First-principles data

Compound & Symmetry & System & Method & Remark & Atomic volume [Å³/atom] \\
\hline
Ti$_2$Nb$_2$VN$_5$ & No. 107 & -1% biaxial strain in the (100) plane & GGA-PBEsol & - & 9.6 \\
VPd$_2$Pb & No. 225 & - & PET-OMat-S (machine-learned potential) & not the ground state & 17.6 \\